Simulation summary

TaTiW₈ (space group P-1) | LAK (remark: doubtful: it includes the strain energy of another functional's geometry) | energy of mixing ΔE_mix (reference states: TiW₄ and TaW₄, both in space group C2/m): 1.291 meV/atom